Task: estimate the RPBE//r2SCAN+rVV10 result for the reaction Si3H8(g) → SiH(SiH3)2* + H* (dissociative adsorption) at two neighbouring rebonded atoms at a step's foot (bare Si and bare Si) on otherwise H-passivated Si(001)-2×1 surface with rebonded SB steps (4.73 nm² slab cell) (remark: not checked against measurements).
Answer: E_ads before reaction (negative = bound) 0.22 eV and reaction energy from separated reactants to product -1.97 eV